| formula | space group | system | theory | remark | result |
|---|---|---|---|---|---|
| WMoC | P-3m1 | - | r2SCAN+SOC | - | DOS within ~0.2 eV of EF 0.465 states/eV per atom |
| MoVS2Se2 | P3m1 | at 4 GPa | r2SCAN+D3(BJ) | - | DOS within ~0.2 eV of EF 0.168 states/eV per atom; DOS spin polarization near EF -60.14 %; maximum local spin moment 0.918 Bohr magnetons |
| AlZnY₂ | Imm2 | - | DFT-LDA | - | DOS within ~0.2 eV of EF 0.872 states/eV per atom; Fermi-surface average of vF 2.758 10⁵ m/s |
| Zn₂AuTi | F4̄3m | on the lattice of TiPdZn2 | HSE06 hybrid DFT | - | DOS within ~0.2 eV of EF 0.370 states/eV per atom; Fermi-surface average of vF 5.410 10⁵ m/s |
| Sn₄Te₄SeS | P2/m | - | LDA (VWN) | doubtful | DOS within ~0.2 eV of EF 0.527 states/eV per atom |
| LaCuBi2 | P4/nmm | - | DFT (PBEsol) | doubtful | DOS within ~0.2 eV of EF 0.359 states/eV per atom |
| Sn₃NiBa | I4mm | +2% biaxial strain in the (001) plane, other dimensions held | r2SCAN meta-GGA | - | DOS within ~0.2 eV of EF 0.393 states/eV per atom; energy relative to the unstrained structure 9.187 meV/atom; average in-plane stress (tensile positive) 2.649 GPa |
| ordered Y₂In₀.₅Al₀.₅ | P6̄m2 | on the lattice of Sc4InAl | r2SCAN meta-GGA | - | DOS within ~0.2 eV of EF 1.183 states/eV per atom |